DFT results

low-density amorphous InGaZnO₄ (5.53 g/cm³), O atom (bonded to 3 In and 1 Zn; 2.59 Å from the defect) at an O vacancy holding two H (charge +2; as one H on metal and a hydroxyl; the missing O was bonded to 4 In; nearest metals In at 2.3 Å, In at 2.3 Å, In at 2.3 Å, In at 2.6 Å and Ga at 3.6 Å) by LAK on r2SCAN geometries (remark: such values missed their lab check; a learned potential made the glass) -> electric quadrupole coupling constant C_Q of the O-17 nucleus -2.09 MHz